Simulation summary

## wurtzite aluminium phosphide [P6₃mc]
GW (G₀W₀@PBE) results
theoretical minimum direct energy gap: 3.291 eV
experimental value: AlP (phase not stated): smallest direct gap 3.62 eV (77 K)

## hexagonal WZrC₂ [P-6m2], (0001)-plane biaxial strain: +2.4%
SevenNet-l3i5 (machine-learned potential) results
cell volume per atom: 12.5 Å³ per atom

## hexagonal AgCl (silver(I) chloride) [P6₃mc]
PBE results
lowest optical phonon frequency at Γ (imaginary shown as negative): 20.96 cm^-1

## WMo5N6 [C2/m], +2% uniaxial strain along [010]
LDA results
density of states within about 0.4 eV of the Fermi energy: 0.469 states/eV per atom

## rhombohedral VPbN₂ [R-3m], at 4 gigapascals
RPBE results
average Fermi velocity: 4.431 10⁵ m/s

## monoclinic ordered NbAs₀.₂₅P₀.₇₅ [C2]
PET-OMAD-S (machine-learned potential) results
cell volume per atom: 16.0 Å³ per atom

## cubic NiHfSi [F-43m]
PBEsol results
bulk elastic modulus: 168 GPa

## hexagonal HfSiC₂ [P6₃mc], (0001)-plane biaxial strain: +1.6%
PBE results
conduction-band effective mass: 0.34 m₀

## tetragonal Ru₂NbTi [P4/mmm]
PBEsol results
density of states within about 0.2 eV of the Fermi energy: 0.751 states/eV per atom
average Fermi velocity: 3.541 10⁵ m/s
unscreened plasma energy averaged over polarisation directions: 4.838 eV
basal-plane Drude plasma energy ħω_p: 5.175 eV
free-carrier plasma energy in the c direction: 4.081 eV
orientationally averaged ρλ figure of merit: 9.885 10⁻¹⁶ Ω m²

## monoclinic CoFe₂Mn [C2/m]
MEAM (force field) results
remark: without LO-TO splitting
top zone-centre optical mode: 301 cm^-1

## rhombohedral LiAuF₆ (lithium hexafluoroaurate) [R-3]
PBEsol results
remark: doubtful
cell volume per atom: 12.7 Å³ per atom

## orthorhombic LaCrO₃ (lanthanum chromium oxide) [Pnma], opposite spins on successive (010) layers
r2SCAN+rVV10 results
highest spin moment of any atom: 2.370 Bohr magnetons
experimental value: LaCrO3 (orthorhombic perovskite, Pnma): ordered moment 2.5 μB (for Cr, neutron diffraction)

## monoclinic Cd₆Mg₂S₃Se₅ [Cm]
r²SCAN results
hole eff. mass (directional harmonic avg.): 0.418 m₀

## rhombohedral ordered HgS₀.₅Se₀.₅ [R3m]
Stillinger-Weber (force field) results
cell volume per atom: 26.6 Å³ per atom

## CaGa2SnO6 [R-3], at 3 GPa
r²SCAN results
a: 5.189 Å
unit cell dimension c: 16.36 Å
mass density: 5.149 g/cm³
average nearest-neighbor distance: 1.985 Å

## tetragonal Ba₄KP₃O [I4/mcm]
r2SCAN+D3(BJ)-ATM results
cell volume per atom: 29.1 Å³ per atom

## GdFeO3-type lanthanum titanium trioxide
LAK results
theoretical energy band gap: 0.00 eV
experimental value: band gap 0.2 eV (orthorhombic perovskite, Pbnm)

## monoclinic InCu₂ScO₄ [C2/m], (001)-plane biaxial strain: -1.5%
PBEsol results
cell volume per atom: 13.0 Å³ per atom

## Re2RuB2 [P4/mbm]
r²SCAN results
mass density: 15.21 g/cm³
average nearest-neighbor distance: 2.133 Å
a: 5.455 Å
unit cell dimension c: 3.633 Å
avg. NN distance at the Ru site (4 neighbors): 2.182 Å

## ScGa2Al3N6 [P3m1]
LDA results
remark: doubtful: it includes the strain energy of another functional's geometry
E_f: -1.45 eV per atom

## tetragonal ZrTiBa₂O₆ [P4/mmm], at 6 gigapascals
PBEsol results
cell volume per atom: 13.3 Å³ per atom

## orthorhombic Co₄YSrC₄ [F222]
MACE-MPA-0 (machine-learned potential) results
bulk elastic modulus: 183 GPa

## tetragonal LiH₂N [P4₂/ncm]
PBE+D3(BJ) results
E_f: -0.56 eV per atom
experimental value: LiH2N (I-4): formation enthalpy -179.5 kJ/mol (single crystal, 298 K)

## cubic Sc₂RuLi [Fm-3m]
PBEsol results
density of states within about 0.2 eV of the Fermi energy: 0.685 states/eV per atom
average Fermi velocity: 4.021 10⁵ m/s